Simulation summary

Pt₂Si(101) on a CaO(100) substrate; r2SCAN+rVV10 with HSE06 band edges (remark: this method failed a lab check: a barrier's change between two metals on one substrate); electron barrier 2.93 eV; hole barrier 2.38 eV
Al31SiO48 in R3; DFT (r2SCAN); net magnetic moment 0.0 μB/atom
WSe₂(0001)/Sb₂Te₃(0001); r2SCAN+rVV10; work of separation 0.278 J/m²; shortest distance across 3.65 Å; interface dipole -0.0135 eV
CaTe(100)/InSb(100) interface, lattice match 2; r2SCAN+rVV10 with HSE06 band edges; valence offset (film less substrate) -1.19 eV; conduction offset (film less substrate) 0.745 eV
CaSO₄(100)/hexagonal MoTe₂(0001); r2SCAN+rVV10; work of separation 0.296 J/m²; shortest distance across 3.36 Å; interface dipole -0.0476 eV
TiCoSb(110)/YPtSb(110) interface; r2SCAN+rVV10 with HSE06 band edges; valence offset (film less substrate) -0.781 eV; conduction offset (film less substrate) -0.0231 eV
Fm-3m MgO(100) on R-3m AgInO2(01-12); r2SCAN+rVV10; work of separation 0.897 J/m²; shortest distance across 2.15 Å; interface dipole -0.846 eV
Pnma Pt2Ge3(100) on P42/nmc HfO2(101); r2SCAN+rVV10; shortest distance across 2.20 Å; interface dipole -0.0636 eV
ZrO₂–AuV interface; DFT (r2SCAN) (remark: a learned potential made the glass; this method failed a lab check: effective work function on HfO₂); effective work function 4.21 eV
CaSO₄(001)/Ca₂GeO₄(101) interface, lattice match 2; r2SCAN+rVV10 with HSE06 band edges; valence offset (film less substrate) -1.01 eV; conduction offset (film less substrate) 1.75 eV
P63mc GaN(10-10) on R-3m MgCN2(01-12), fit 2; r2SCAN+rVV10; work of separation 0.785 J/m²; shortest distance across 2.03 Å; interface dipole 0.827 eV
Pnma HfSi(001) on P21/c HfO2(10-1), fit 2; r2SCAN+rVV10 (remark: this method failed a lab check: work of separation); work of separation 1.58 J/m²
Fm-3m LaS(100) on Pm-3m Ni3Si(111); r2SCAN+rVV10; work of separation 2.27 J/m²; shortest distance across 2.61 Å; contact potential -3.14 eV
tetragonal YSi₂(001)/cubic ZnS(110); r2SCAN+rVV10; shortest distance across 2.27 Å; interface dipole -0.464 eV
P63/mmc Ho(0001) on Fm-3m SrSe(100); r2SCAN+rVV10 (remark: this method failed a lab check: work of separation); work of separation 0.869 J/m²
P42/mnm GeO2(101) on R-3c Ga2O3(10-11); r2SCAN+rVV10; work of separation 1.48 J/m²; shortest distance across 1.84 Å; interface dipole -0.143 eV
ZnGa6GeP8 in P-42m; DFT (r2SCAN); density 4.14 g/cm³; energy above competing phases 4 meV/atom; cohesive energy 3.55 eV/atom
monolayer SnSe on PtTe2; r2SCAN+rVV10 with HSE06 band edges (remark: this method failed a lab check: a barrier's change between two contacts, against spectra); electron barrier 0.941 eV; hole barrier 0.604 eV
Sn(100) on BaO-ended BaZrO3(001) (cubic perovskite structure); r2SCAN+rVV10 with HSE06 band edges; electron barrier 1.33 eV
tetragonal Ta₂CuNa₃Sb₂O₁₂ in P4₂/n; DFT (r2SCAN); formation energy -2.2 eV/atom
P63mc ZnO(0001)A on R3m MoS2(0001); r2SCAN+rVV10; work of separation 0.616 J/m²; shortest distance across 2.58 Å; interface dipole 0.237 eV
In0.125Ga0.875N/In0.375Ga0.625N on In0.125Ga0.875N(0001); HSE06 + spin-orbit coupling; electron barrier from the first layer into the second -0.576 eV; calculated first layer's gap 2.69 eV; calculated second layer's gap 1.87 eV
P42/mnm TaO2(110) on P63/mmc Na3Sb(0001); r2SCAN+rVV10 (remark: this method failed a lab check: work of separation); work of separation 0.966 J/m²
ZnSe(110)/SrAu₂O₄(110); r2SCAN+rVV10; work of separation 1.36 J/m²; shortest distance across 1.81 Å; interface dipole 0.870 eV
BAs(001) with a WC overlayer; DFT (r2SCAN); interface energy 2.76 J/m²
Ti₂AlN(0001)/MgO(100); r2SCAN+rVV10 (remark: this method failed a lab check: work of separation); work of separation 0.829 J/m²
InₓGa₁₋ₓAs (x = 0.1875)/AlₓGa₁₋ₓAs (x = 0.5) interface (substrate: GaAs(001)); HSE06 + spin-orbit coupling; electron barrier from the first layer into the second 0.559 eV; hole barrier from the first layer into the second 0.362 eV; calculated first layer's gap 1.03 eV; calculated second layer's gap 1.96 eV
P63/mmc BN(0001) on P-3m1 SrMg2Bi2(10-11); r2SCAN+rVV10 with HSE06 band edges; valence offset (film less substrate) -3.87 eV; conduction offset (film less substrate) 1.09 eV
MgS(100)/CaMg₂N₂(0001); r2SCAN+rVV10; work of separation 0.514 J/m²; shortest distance across 2.13 Å; interface dipole 0.538 eV
Rh(001)/HfO₂(210) (polar orthorhombic hafnia structure) interface; r2SCAN+rVV10; spacing 1.67 Å
Y3CoNi2Al3 in P-62m; DFT (PBEsol); density 5.52 g/cm³; energy above competing phases 11 meV/atom; states at Fermi level 0.83 per eV per atom
TiTa2GeC2 in P63mc; DFT (r2SCAN); formation energy -0.7 eV/atom